First-principles data

According to DFT (r2SCAN), the (0001) TlScMo2O8 surface (P-3m1, #164) (outermost layer a half-occupied layer of Tl, subsurface O) has a surface formation energy of 0.19 J/m2.
According to DFT (r2SCAN), the (100) HoMnSi surface (Pnma, #62) (outermost layer Ho, subsurface Mn) has a surface formation energy of 1.67 J/m2.
At the DFT (r2SCAN) level, the (010) surface of Ca2InNbO6 (P21/c) (ending in O over O) shows a surface formation energy of 1.41 J/m2.
According to DFT (r2SCAN), the (10-1) monoclinic double perovskite Sr2ScNbO6 surface (outermost layer O, subsurface O and O) has a surface formation energy of 1.33 J/m2.
At the DFT (r2SCAN) level, the (100) Ti3AuH3 surface (Pm-3n, #223) (outermost layer a half-occupied layer of TiH, subsurface Ti2AuH2) shows a surface formation energy of 2.08 J/m2.
According to DFT (r2SCAN), the (001) surface of TmRuGe (Pnma) (ending in Tm over Ge) has a surface formation energy of 1.66 J/m2.
According to r²SCAN+U, the (001) Ba3MnSb2O9 surface (C2/c, #15) (outermost layer a half-occupied layer of Mn, subsurface O) has a surface formation energy of 1.01 J/m2.
According to DFT (r2SCAN), the (110) zinc orthostannate surface (Cmmm, #65) (outermost layer Zn, subsurface O) has a surface formation energy of 0.56 J/m2.
At the r²SCAN+rVV10 level, the (102) Zn3BeTe4 surface (I-42m, #121) (outermost layer Te, subsurface Zn3BeTe2) shows a surface formation energy of 0.47 J/m2.
At the DFT (r2SCAN) level, the (111) copper aluminate spinel surface (outermost layer a half-occupied layer of Al, subsurface Cu) shows a surface formation energy of 2.11 J/m2.
At the r²SCAN+rVV10 level, the (10-14) RbYbS2 surface (R-3m, #166) (outermost layer S, subsurface RbYb) shows a surface formation energy of 0.50 J/m2.
According to DFT (r2SCAN), the (001) surface of U2Mo3Si4 (P21/c) (ending in half a plane of Mo over U) has a surface formation energy of 2.07 J/m2.
At the DFT (r2SCAN) level, the (10-11) plutonium monosulfide surface (R-3m, #166) (outermost layer a half-occupied layer of S, subsurface Pu) shows a surface formation energy of 1.44 J/m2.
At the DFT (r2SCAN) level, the (0001) V2CAs MAX phase surface (outermost layer a half-occupied layer of As, subsurface V) shows a surface formation energy of 1.52 J/m2.
According to DFT (r2SCAN), the (100) Y6PtSe2S3 surface (C2/m, #12) (outermost layer Y2SeS, subsurface Y2PtS) has a surface formation energy of 0.58 J/m2.
According to r²SCAN+rVV10, the (01-12) Ba3Al3P5 surface (R-3c, #167) (outermost layer Al, subsurface P and Ba) has a surface formation energy of 0.65 J/m2.
At the DFT (r2SCAN) level, the (101) surface of CaWO4 (I41/a) (ending in CaO over O) shows a surface formation energy of 0.70 J/m2.
According to r²SCAN+rVV10, the (103) InSbSe3 surface (Pnma, #62) (outermost layer Se, subsurface Sb, Se, 2 Se, Se, InSe and Sb) has a surface formation energy of 0.30 J/m2.
At the DFT (r2SCAN) level, the (010) tricalcium tungstate surface (P2_1/c, #14) (outermost layer O, subsurface O and CaO) shows a surface formation energy of 1.20 J/m2.
According to DFT (r2SCAN), the (10-10) mercury surface (P6/mmm, #191) (outermost layer Hg, subsurface Hg) has a surface formation energy of 0.25 J/m2.
According to DFT (r2SCAN), the (001) CuScAs2O7 surface (C2, #5) (outermost layer a half-occupied layer of O, subsurface As) has a surface formation energy of 0.40 J/m2.
At the r²SCAN+rVV10 level, the (510) iridium pentafluoride surface (C2/c, #15) (outermost layer F, subsurface a half-occupied layer of F, a half-occupied layer of F, F, 2 Ir and 4 F) shows a surface formation energy of 0.18 J/m2.
According to DFT (r2SCAN), the (11-20) Y3CoAlS7 surface (P6_3, #173) (outermost layer Y, subsurface YS) has a surface formation energy of 0.81 J/m2.
At the r²SCAN+U level, the (111) surface of Mn2GeO4 (Pbam) (ending in 2 O over MnO) shows a surface formation energy of 1.00 J/m2.